crystal	space group	case	method	computed maximum bandgap in the neighbourhood of the Fermi energy [eV]	computed gap between the highest occupied and lowest unoccupied levels [eV]
monoclinic CdO₃Sn₂	C2/m	N-on-O substitution (next to 1 Cd and 3 Sn), on 1 of 18 sublattice sites	PBE+D3(BJ)	0.582	0.114
TiSiC2	P63mc	-	HSE03	1.813	1.813